formula & case & functional & remark & result \\
\hline
hydroxylated monoclinic HfO2(-111), with 2.3 terminal OH and 2.3 bridging OH per nm² & C atom (in C12H14Hf; bonded to 3 C and Hf; C-C 1.41 to 1.49 Å, C-Hf 2.61 Å) of the adsorbed product of the step O-H* + O-Hf(MeCp)2(OMe)* → (O)2Hf(MeCp)2* + MeOH (earlier: Hf(MeCp)2Me(OMe) binds at O-H and loses Me as CH4), coverage 0.76 per nm² & r2SCAN ΔSCF on r2SCAN+rVV10 geometries & its lab check passed, but had no case like this; the product may have lower forms & C 1s core ionization energy (relative to the vacuum level of the surface with no adsorbate, calibrated using one experimental peak) 290.11 eV \\
amorphous Ga-Zn oxide (Ga:Zn = 1:2) & Ga atom (neighbours O at 1.87, 1.92 and 2.02 Å; H at 1.55 Å; nearest metal Zn at 2.82 Å; 1.55 Å from the defect) at an O vacancy holding one H (charge +1; as H on metal; the missing O was bonded to 2 Ga and 1 Zn; nearest metals Ga at 1.7 Å, Zn at 2.9 Å, Ga at 3.0 Å, Zn at 3.4 Å and Zn at 3.4 Å) & r2SCAN ΔSCF & not checked against measurements; a learned potential made the glass; without the cell's charged background, about 0.2 eV higher per unit of positive charge & Ga 2p chemical shift in binding energy, referenced to the average of all Ga sites in the defect-free film 0.23 eV \\